Computed values

According to HSE06 with spin-orbit coupling where it matters, at 300 K, GaSiTe (R-3m) has a density-of-states mass of the holes in HSE06 of 0.35 mₑ.
According to r²SCAN+rVV10, CaNd3O4Se2Br (Amm2) has a shear modulus of 31 GPa and a Young's modulus of 82 GPa.